Calculated properties

Compound; Space group; Theory; Remark; Enthalpy of mixing ΔH_mix from the Pm end members GeSi2N4 and HfSi2N4 [meV/atom]
HfGeSi4N8; No. 6; DFT (PBE); doubtful: the cell and its end members may not have kept one structure; 19.67